Computed values

formula & space group & system & theory & remark & result \\
\hline
gas-phase reaction InHCl2 → InHCl + Cl & - & - & r²SCAN-D4//PBE0-D3(BJ) & not checked against measurements & enthalpy of bond dissociation at 298 K 378.2 kJ mol⁻¹ \\
NH$_3$-mediated water attack that cleaves the Si–C bond of Si(OH)$_3$-CH$_3$ (a molecular model of a low-κ organosilicate) in aqueous solution & - & associative pathway, 3 additional explicit waters, etchant concentration 1 mol/L & LC-ωPBE-D3(BJ)/SMD//B3LYP-D4 & this method missed its lab check & ΔG‡ at 25 °C (maximum rise in G from the reactants or any prior minimum) 172.9 kJ mol⁻¹; log10(k$_{Eyring}$/s⁻¹) per bond at 25 °C with 1 mol/L etchant -17.5 \\
gallium arsenide (GaAs) & F$\bar{4}$3m & (110) antiphase boundary, laterally shifted from the ideal geometry, n = 2×10²⁰ cm⁻³ & DFT (r2SCAN) & not checked against measurements & planar fault energy 479 mJ/m² \\
gaseous SiF2Br & - & name: bromodifluorosilyl radical & CCSD(T)//ωB97X-D3(BJ) & - & adiabatic ionization potential 8.35 eV \\
Si-terminated fluorite-type NiSi$_2$(111) with one O adatom per surface cell & - & slab cut with (Ni) as the second layer, 0.78 Å beneath the top one, surface area per cell 151 Å² & PBEsol + Boltzmann transport & the same calculation in r2SCAN missed its lab check on pure metals & drift-momentum loss fraction 1 − p on electron scattering (specular = 0) 0.524; Δρ·d per surface, thick-film limit 14.83 μΩ cm nm; effective diffuse-scattering area per defect 3.9 Å²; increase in ρt over the clean surface, normalized to 1 defect per nm² 1.10 μΩ cm nm \\
clean Ru(0001) surface & - & (cyclopentadienyl)tris(dimethylamido)hafnium adsorbed on a full inhibitor layer of ethanol (bound by EtOH → C2H5O* + ½ H2; 5.7 per nm²), less one molecule per cell,, surface cell area 1.57 nm² & r²SCAN+rVV10 & - & minimum interatomic distance between N of the adsorbed molecule and H of the inhibitor layer 2.49 Å; z-position of the precursor Hf relative to the top heavy atom of the undisturbed layer 3.5 Å; total Bader charge of the adsorbed molecule 0.01 e \\
adsorbed BHN(CH$_3$)$_2$ on Mo(111) & - & - & rev-vdW-DF2 & - & Bader charge on the adsorbate (net) -0.73 e; change in work function due to adsorption of one adsorbate per 1.2 nm² -0.50 eV; harmonic ν$_{max}$ of the adsorbate 3003 cm⁻¹ \\
an isolated pair of neutral Cr and Lu atoms & - & lowest electronic state found, spin-unrestricted & scalar-relativistic r²SCAN & - & ⟨S**2⟩ at r = 0.7 Å 0.75; ⟨S**2⟩ at r = 0.8 Å 0.75; ⟨S**2⟩ at r = 0.9 Å 0.75; ⟨S**2⟩ at r = 1 Å 0.76; ⟨S**2⟩ at r = 1.1 Å 0.76; ⟨S**2⟩ at r = 1.2 Å 0.75 \\